DFT results

formula; symmetry; functional; E_mix (ref. In₃GaAl₃N₇ and Y₃GaAl₃N₇, both Cm) [meV atom⁻¹]
Y₂InGaAl₃N₇; Cm; hybrid DFT (HSE06); -0.308